Computed values

compound & symmetry & case & theory & remark & formation energy [eV] \\
\hline
BiInS4Zn & Imma, #74 & neutral vacant In site (Va_In), 28-atom cell, from the pure elements & PET-OMat-S (machine-learned potential) & - & 3.99 \\
AlGa4N6Sc & P3m1, #156 & neutral vacant N site (Va_N) (site 4 of 6), 36-atom cell, from the pure elements & SCAN+rVV10 & doubtful: it includes the strain energy of another functional's geometry & 3.88 \\